| compound | case | theory | remark | ¹¹⁵In C_Q [MHz] |
|---|---|---|---|---|
| a-InGaZnO$_{4}$ model prepared by cooling at 270 K/ps | In atom (bonded to 4 O; 3.87 Å from the defect) at an O vacancy holding one H (charge -1; as H on metal; the missing O was bonded to 2 In and 1 Ga; nearest metals Zn at 1.7 Å, In at 2.0 Å, In at 2.5 Å, Zn at 3.0 Å and Ga at 3.5 Å) | HSE06 on r2SCAN geometries | such values missed their lab check, which had only other elements; a learned potential made the glass; it may ionize in a larger cell; metals trap two of the electrons, and in HSE06 such forms are almost never as stable as charge +1 | 203 |